Simulation summary

[optB88-vdW//rev-vdW-DF2] cyclo[CH(SiCl)CHCHCHCH] adsorbed on the Si-terminated (112) surface of tetragonal MoSi2 (remark: the same calculation in rev-vdW-DF2 missed its lab check; the surface itself rearranges): ΔE_form (ref. HCl(g), SiH4(g), CH4(g), H2(g)) = 3.46 eV
[RPBE//rev-vdW-DF2] Ni(CH2CHCH2)(CH2CHCH) adsorbed on Ni-terminated δ-Ni2Si(100) (axes b < a < c) (remark: the same calculation in rev-vdW-DF2 missed its lab check): E_f [reference phases: Ni(s), CH4(g), H2(g)] = 6.91 eV
[HISS] interstitial O in non-crystalline In-Ga oxide of metal ratio In:Ga = 3:1, at a site where it rests at charge 0 as a peroxide ion, with O bonded to In at 2.12 Å, In at 2.24 Å, and O bonded to In at 2.20 Å, In at 2.28 Å, Fermi level at the conduction band minimum, against ½O2 (remark: a learned potential made the glass; not checked against measurements, and a related check on crystals missed; a single hole may be bound too weakly; one site in one model): E_form, charge state -1 = 0.45 eV
[HSE06 on r2SCAN geometries] amorphous-phase InGaZnO4, In atom (bonded to 6 O; 2.61 Å from the defect) at an O vacancy holding two H (charge +2; as one H on metal and a hydroxyl; the missing O was bonded to 2 Ga and 1 Zn; nearest metals Ga at 2.0 Å, Zn at 2.1 Å, Ga at 2.5 Å, Ga at 3.1 Å and In at 3.4 Å) (remark: such values missed their lab check, which had only other elements; a learned potential made the glass): ¹¹⁵In nuclear quadrupole coupling constant (C_Q) = -139 MHz
[PBE0-D3(BJ)//ωB97X-D3(BJ)] gas-phase dissociative ionization e⁻ + Ru(CO)4(NCMe) → Ru(CO)4 + MeCN⁺ + 2 e⁻, NCMe: acetonitrile (remark: not checked against measurements): minimum energy thermochemically required for the reaction at 0 K = 12.67 eV
[LAK on r2SCAN geometries] amorphous In-Ga-Zn oxide (In:Ga:Zn = 1:2:1), O atom (bonded to 3 Ga; 3.13 Å from the defect) at interstitial H (charge -1; as H on metal; nearest metals Zn at 1.8 Å, In at 1.9 Å, Zn at 2.8 Å, Ga at 3.0 Å and Zn at 3.2 Å) (remark: such values missed their lab check; a learned potential made the glass; usually not the lowest form at this charge; includes a lasting rearrangement of the glass): C_Q (e²qQ/h) of ¹⁷O = 4.42 MHz
[PBEsol on rescaled r2SCAN geometries] cubic CoSi2 (Fm-3m, cubic), suspended (100)-oriented film, 1.24 nm in thickness,, 9 atomic layers, both faces Si-terminated, with 7.1 H atoms/nm² adsorbed in an ordered layer on the top face, 300 K, current along [001] (remark: not checked against measurements): ballistic-limit G/W (chemical potential shift Δμ = -0.2 eV) = 12.3 G₀/nm, ballistic-limit G/W (chemical potential shift Δμ = -0.1 eV) = 12.5 G₀/nm, ballistic-limit G/W (chemical potential shift Δμ = +0.1 eV) = 11.6 G₀/nm, ballistic-limit G/W (chemical potential shift Δμ = +0.2 eV) = 10.9 G₀/nm
[transition-state theory on optB88-vdW//r2SCAN+rVV10] 2×1 reconstruction of Si(100) with one OH and one H coadsorbed on each dimer and OH at the same end of every dimer in a row, Mo(CO)6 adsorbed, 1.18 nm² cell, gas at 10 Pa (remark: not checked against measurements): lg θ_eq for molecular adsorption at 250 °C, with no reactions considered = -8.0
[hybrid DFT (HSE06)] zinc-blende ZnTe, Ge_{Zn} center (remark: a further charge may be stable): highest stable defect charge state = 2 e
[r2SCAN+rVV10] (110)-oriented rock-salt MgO/BeO superlattice, 1 and 1 cation planes in turn, stress-free, space group P21, pseudocubic axes a ≤ b (remark: not checked against measurements; the rock-salt cell is probably only metastable): average polar shift of Mg in the a direction = 0.155 Å, b component of the average Mg polar displacement = 0.000 Å, average polar displacement of Mg along c = 0.000 Å, ionic contribution to the polarization based on formal charges = 57.5 μC cm⁻²
[HSE06-D3(BJ) on r2SCAN+rVV10 geometries] antiparallel bilayer of MoSe2 on WSe2 midway between AbA BaB and AbA CbC stacking, sites lettered from the bottom, anions in capitals, strained to a common lattice (remark: not checked against measurements): potential step (top vacuum minus bottom vacuum) = -23.7 mV
[LAK on r2SCAN geometries] amorphous mixed oxide of indium, gallium and zinc in the atomic proportions 2:2:1, O atom (bonded to 1 In, 2 Ga and 1 Zn; 3.49 Å from the defect) at interstitial H (charge -1; as a hydroxyl; nearest metals In at 2.5 Å, In at 2.7 Å, Ga at 2.8 Å, In at 2.8 Å and In at 2.9 Å) (remark: such values missed their lab check; a learned potential made the glass; metals trap two of the electrons, and in HSE06 such forms are almost never as stable as charge +1): C_Q (e²qQ/h) of ¹⁷O = 1.91 MHz